Calculated properties

1. an extra Ir atom in amorphous Zn2SiO4, mean over cells' lowest sites: r²SCAN+rVV10 on r²SCAN geometries (remark: not checked against measurements; a learned potential made the glass) transition level above valence band (+3/+2) 0.78 eV, transition level above valence band (+2/+1) 1.39 eV, transition level above valence band (+1/-1) 2.36 eV
2. H_i in the interfacial region of Al2O3 on Ge(001), 0.2 Å into the Ge from interface 1, the upper (001) face of Ge against Al2O3, bonded to 1 O at charge +1, bonded to 1 Ge at charge -1: r2SCAN (remark: one site in one model; not converged with the cell's size; its depth differs with its charge; the same calculation in HSE06 missed its lab check) effective correlation energy U (charge 0) -1.57 eV
3. polar orthorhombic (Pca21) Hf0.5Zr0.5O2 with Sr on 3.12% of the cation sites and compensating vacancies on 1.56% of the O sites, Zr16Hf15SrO63 SQS supercell, one configuration, matched to the polar phase's (001) plane at -3% biaxial strain, own lowest-energy orientation: r²SCAN+rVV10 mean Bader charge of Sr 1.59 e, mean Bader charge of Hf 2.72 e, mean Bader charge of Zr 2.68 e, mean Bader charge of O -1.35 e
4. non-crystalline In-Zn oxide of metal composition In:Zn = 1:5, In atom (bonded to 4 O and 1 H; to 4 O without the defect; 1.90 Å from the defect) at interstitial H (charge -1; as H on metal; nearest metals Zn at 1.7 Å, In at 1.9 Å, In at 2.8 Å, Zn at 2.8 Å and Zn at 2.9 Å): LAK on r²SCAN geometries (remark: such values missed their lab check, which had only other elements; a learned potential made the glass; usually not the lowest form at this charge) quadrupole coupling C_Q of ¹¹⁵In 172 MHz
5. F-43m BAs host with zinc incorporated at 1.56% of the boron lattice positions (5.7×10²⁰ cm⁻³), neutral dopants in a periodic supercell, undoped r2SCAN lattice parameters, without SOC: LAK on r²SCAN geometries (remark: not checked against measurements) number of free holes per dopant 1
6. (V_O + 2H) defect near the interface of orthorhombic Hf0.5Zr0.5O2(100) on an amorphous SiO2 layer, 0.6 Å into the a-SiO2 from interface 1: r2SCAN (remark: one site in one model; the passivant doesn't stay bonded at the defect; includes a wider rearrangement of the stack; the same calculation in HSE06 missed its lab check) transition level above valence band of orthorhombic Hf0.5Zr0.5O2 (+4/+2) 2.22 eV
7. non-crystalline In-Ga oxide of metal composition In:Ga = 2:1, Ga atom (bonded to 4 O; 3.46 Å from the defect) at an O vacancy holding two H (charge +2; as one H on metal and a hydroxyl; the missing O was bonded to 1 In and 2 Ga; nearest metals Ga at 2.0 Å, Ga at 2.1 Å, In at 2.4 Å, In at 3.0 Å and Ga at 3.7 Å): r2SCAN (remark: not checked against measurements; a learned potential made the glass; without the cell's charged background, about 0.2 eV higher per unit of positive charge; with the core hole its sign may differ) initial-state Ga 1s binding-energy shift (relative to its element's mean in the defect-free film) 0.49 eV, initial-state Ga 1s binding-energy shift (relative to the same atom without the defect) 0.12 eV
8. ferroelectric orthorhombic HfO2, Si_Hf defect, C1-symmetric defect with net charge -1: HSE06 at r²SCAN's lattice mean distance from Si to 3 O neighbours (for the defect's Si) 1.688 Å
9. an O vacancy near the interface of amorphous SiO2 on monolayer MoS2, 1.8 Å into the amorphous SiO2 from interface 1: HSE06+D3(BJ) (remark: one site in one model; shallow levels aren't counted; includes a wider rearrangement of the stack) stable charge with the Fermi level at the VBM of monolayer MoS2 2 e, stable charge with the Fermi level at the CBM of monolayer MoS2 0.00 e
10. amorphous InGaZnO4 surface with OH at an areal density of 6.9 nm⁻², Cl atom (in Cl2HOTi; bonded to Ti; one of 2 alike) of the adsorbed product of the step O-TiCl3* + H2O → O-TiCl2(OH)* + HCl (earlier: TiCl4 binds at O-H and loses Cl as HCl), adsorbed at an areal density of 0.86/nm²: r²SCAN ΔSCF on r²SCAN+rVV10 geometries (remark: not checked against measurements; one small patch, and a learned potential made the glass; the surface is metastable, as it has a lower form; the product may have lower forms) core-level Cl 2p3/2 binding-energy shift (relative to Cl bonded to Ti in gaseous TiCl4) -2.57 eV, initial-state part of the Cl 2p3/2 shift (relative to Cl bonded to Ti in gaseous TiCl4) -1.74 eV, final-state (screening) part of the Cl 2p3/2 shift (relative to Cl bonded to Ti in gaseous TiCl4) -0.83 eV
11. Ir (Fm-3m), (111) cleavage through a layer of substitutional Pb on Ir sites, Γ_Pb = 3.91 nm⁻² (1 per 4 primitive 2D cells), cell charge q = 0, cleaved between atomic planes spaced by 2.22 Å: r2SCAN (remark: not checked against measurements) relaxed work of separation (both faces together) 2.97 J/m²
12. amorphous In-Ga-Zn-O (In:Ga:Zn = 1:4:1), Ga atom (bonded to 4 O; 3.57 Å from the defect) at an O vacancy (charge 0; the missing O was bonded to 1 In, 1 Ga and 1 Zn; nearest metals Ga at 1.5 Å, In at 1.8 Å, Zn at 2.5 Å, Ga at 3.3 Å and Ga at 3.5 Å): r2SCAN (remark: such values missed their lab check; a learned potential made the glass) quadrupole coupling C_Q of ⁷¹Ga 27.1 MHz, field-gradient asymmetry η 0.59
13. C on Si's site near the interface of nitrided SiO2 on the polar faces of 4H-SiC, 1.1 Å into the 4H-SiC from interface 2, the C face, (000-1), of 4H-SiC against nitrided SiO2, at a site bonded to 2 C + 2 N: HSE06 (remark: one site in one model; shallow levels aren't counted; includes a wider rearrangement of the stack; its rebonding leaves an atom further out short of a bond) stable charge with the Fermi level at the VBM of 4H-SiC 2 e, stable charge with the Fermi level at the CBM of 4H-SiC -2 e
14. ZnO, Na_Zn–Ag_Zn, charge 0, spin 1, about Cs symmetry, nucleus: Zn with 4 O at 1.95 to 1.96 Å, 3.35 Å from the atom with the most spin, mean of 2 alike: DD-PBE0 on HSE06 geometries (remark: the isotropic part lacks core polarization) isotropic ⁶⁷Zn hyperfine coupling a -5.54 MHz, axial ⁶⁷Zn hyperfine coupling b (A∥ = a + 2b) -0.67 MHz
15. monoclinic ZrO2, Ti_Zr–Si_Zr, charge -1, spin 1/2, about C1 symmetry, nucleus: Si with 4 O at 1.64 to 1.71 Å and 1 Ti at 2.84 Å, part of the defect, 2.84 Å from the atom with the most spin: DD-PBE0 on HSE06 geometries (remark: the isotropic part lacks core polarization) isotropic ²⁹Si hyperfine coupling a -5.65 MHz, axial ²⁹Si hyperfine coupling b (A∥ = a + 2b) -0.61 MHz
16. (111)-oriented BaTiO3/BaZrO3 perovskite superlattice, 2/2 cation-layer stacking, stress-free, R-3m symmetry, apc ≤ bpc ≤ cpc: LDA (remark: not checked against measurements) lattice constant a 4.043 Å, lattice constant b 4.043 Å, lattice constant c 4.043 Å, volume per formula unit 66.07 Å³, mean bond angle at the anions that join octahedra 179.7 degrees, largest deviation of a cell angle from 90° 0.1 degrees